V_Si near the interface of Si0.75Ge0.25 grown pseudomorphically on Si(001), 3.4 Å into the Si0.75Ge0.25 from interface 1 by HISS (remark: one site in one model; a metastable level in HSE06; a nearby site is lower; a lower state of another sort isn't counted; the same calculation in HSE06 missed its lab check) => ε(0/-1) − E_VBM, Si0.75Ge0.25 0.80 eV, ε(-1/-2) − E_VBM, Si0.75Ge0.25 0.43 eV
H at an O vacancy near the interface of SiO2 with Si-strained Si0.75Ge0.25(001), 0.3 Å into the Si0.75Ge0.25 from interface 1 by HSE06 (remark: one site in one model; this method missed its lab check) => ε(+1/0) − E_VBM, Si0.75Ge0.25 0.57 eV, ε(0/-1) − E_VBM, Si0.75Ge0.25 0.65 eV
an O vacancy with added 2 H near the interface of HfO2/SiO2 on Si0.75Ge0.25(001) strained to Si, 1.3 Å into the amorphous SiO2 from interface 1, the upper (001) face of Si0.75Ge0.25 against SiO2 by TASK (remark: one site in one model; one charge is only metastable; the same calculation in HSE06 missed its lab check) => ε(+2/0) − E_VBM, Si0.75Ge0.25 -1.30 eV